Computed values

crystal & system & method & remark & result \\
\hline
O-vacancy center near the dielectric/semiconductor interface of HfO₂/SiO₂/s-Si₀.₇₅Ge₀.₂₅(001) (strained to Si) & 2.6 Å into the amorphous SiO2 from interface 1, the upper (001) face of Si0.75Ge0.25 against SiO2, total charge 0, reaction: among the atoms of Si-Si + HF, a step that breaks F-H and forms Hf-O, O-Hf, Si-H and Si-F & r²SCAN & one path at one site in one model; a more direct path may be much lower; the reactants have a lower arrangement; only H's modes are counted; not checked against measurements & zero-point energy correction to the forward activation energy, with hydrogen -0.151 eV; zero-point energy of the transition state minus that of the reactant state, with deuterium -0.107 eV; zero-point energy correction to the reverse barrier for hydrogen -0.122 eV; ΔZPE of the reverse barrier with deuterium -0.086 eV; zero-point energy contribution to ΔE of reaction, with hydrogen -0.029 eV; reaction ZPE change, products minus reactants, with D -0.021 eV \\
oxygen vacancy near the a-La₂O₃/a-HfO₂ interface & 1.2 Å into the amorphous La2O3 from interface 1, total charge +1, reaction: H in the O vacancy → the vacancy + H on a nearby anion & r²SCAN & one path at one site in one model; an end point may not be fully relaxed; may include a change elsewhere in the stack; only H's modes are counted; not checked against measurements & zero-point energy correction to the forward activation energy, with hydrogen -0.019 eV; zero-point energy of the transition state minus that of the reactant state, with deuterium -0.013 eV; zero-point energy correction to the reverse barrier for hydrogen -0.137 eV; ΔZPE of the reverse barrier with deuterium -0.097 eV; zero-point energy contribution to ΔE of reaction, with hydrogen 0.118 eV; reaction ZPE change, products minus reactants, with D 0.083 eV \\
Ge-centred dangling bond with Si₂Ge back-bonds near the SiO₂/Si₀.₅Ge₀.₅(001) interface with Si₀.₅Ge₀.₅ at its own relaxed lattice constant & 0.9 Å into the Si0.5Ge0.5 from interface 1, total charge 0, reaction: Ge• + HCl → Ge-Cl + H & r²SCAN & one path at one site in one model; the released atom ends up bonded, not free; an end point may not be fully relaxed; more than one step, with one saddle converged; the path dips below its start; the path dips below its end; the products have a lower arrangement; only H's modes are counted; not checked against measurements & zero-point energy correction to the forward activation energy, with hydrogen -0.101 eV; zero-point energy of the transition state minus that of the reactant state, with deuterium -0.072 eV; zero-point energy correction to the reverse barrier for hydrogen -0.044 eV; ΔZPE of the reverse barrier with deuterium -0.031 eV; zero-point energy contribution to ΔE of reaction, with hydrogen -0.058 eV; reaction ZPE change, products minus reactants, with D -0.041 eV \\
normal Si–Si bond in the vicinity of the Si(001)-SiO₂ interface (model no. 3) & 1.6 Å into the Si from interface 1, total charge 0, reaction: Si-Si + H2S → Si-SH + H-Si & r²SCAN & one path at one site in one model; an end point may not be fully relaxed; more than one step, with one saddle converged; the products have a lower arrangement; only H's modes are counted, with one too many at the saddle; not checked against measurements & zero-point energy correction to the forward activation energy, with hydrogen -0.035 eV; zero-point energy of the transition state minus that of the reactant state, with deuterium -0.025 eV; zero-point energy correction to the reverse barrier for hydrogen -0.018 eV; ΔZPE of the reverse barrier with deuterium -0.013 eV; zero-point energy contribution to ΔE of reaction, with hydrogen -0.017 eV; reaction ZPE change, products minus reactants, with D -0.012 eV \\
near-interface V_O, SiO₂ on the polar faces of Al₀.₂₅Ga₀.₇₅N & 1.1 Å into the amorphous SiO2 from interface 2, the N face, (000-1), of Al0.25Ga0.75N against SiO2, total charge 0, reaction: Si-Si + H2O → Si-OH + H-Si & r²SCAN & one path at one site in one model; the bonds that change differ from those named; an end point may not be fully relaxed; more than one step, with one saddle converged; the path dips below its end; the reactants have a lower arrangement; only H's modes are counted, with one too many at the saddle; not checked against measurements & zero-point energy correction to the forward activation energy, with hydrogen -0.052 eV; zero-point energy of the transition state minus that of the reactant state, with deuterium -0.037 eV; zero-point energy correction to the reverse barrier for hydrogen 0.024 eV; ΔZPE of the reverse barrier with deuterium 0.017 eV; zero-point energy contribution to ΔE of reaction, with hydrogen -0.076 eV; reaction ZPE change, products minus reactants, with D -0.054 eV \\
Co(tmeda)Cl₂* + SiCl₃* → Co(tmeda)Cl* + SiCl₄* on the Si-terminated CoSi₂(111) surface & tmeda: tetramethylethylenediamine & rev-vdW-DF2 & close to its periodic image, so may depend on the cell's size; further bonds break past the saddle & ZPE(TS) − ZPE(reactant state) 0.00 eV \\
a Ge dangling bond (backed by three Ge) near the interface of Al2O3 on Ge(001) & 0.6 Å into the Ge from interface 2, the lower (001) face of Ge against Al2O3, total charge 0, reaction: Ge• + HF → Ge-F + H & r²SCAN & one path at one site in one model; the start was held apart, and is no minimum; the released atom ends up bonded, not free; more than one step, with one saddle converged; the path dips below its start; the products have a lower arrangement; only H's modes are counted, with one too many at the saddle; not checked against measurements & zero-point energy correction to the forward activation energy, with hydrogen -0.062 eV; zero-point energy of the transition state minus that of the reactant state, with deuterium -0.044 eV; zero-point energy correction to the reverse barrier for hydrogen -0.013 eV; ΔZPE of the reverse barrier with deuterium -0.009 eV; zero-point energy contribution to ΔE of reaction, with hydrogen -0.048 eV; reaction ZPE change, products minus reactants, with D -0.034 eV \\
regular Si-O bond adjacent to the HfSiO₄/Si(001) interface & 0.1 Å into the Si from interface 1, the upper (001) face of Si against HfSiO4, total charge 0, reaction: Si-O + HF → Si-F + H-O & r²SCAN & one path at one site in one model; the end is hardly a minimum; only H's modes are counted, with one too many at the saddle; not checked against measurements & zero-point energy correction to the forward activation energy, with hydrogen 0.041 eV; zero-point energy of the transition state minus that of the reactant state, with deuterium 0.029 eV; zero-point energy correction to the reverse barrier for hydrogen 0.002 eV; ΔZPE of the reverse barrier with deuterium 0.002 eV; zero-point energy contribution to ΔE of reaction, with hydrogen 0.038 eV; reaction ZPE change, products minus reactants, with D 0.027 eV \\
the reaction Ru(C2H5)Cp(CO)2* → Ru(C2H4)Cp(CO)2* + H* on Ru(10-11) & - & rev-vdW-DF2 & the barrier may be far too high, as the path may not begin at the reactant's lowest pose & ZPE(TS) − ZPE(reactant state) -0.10 eV \\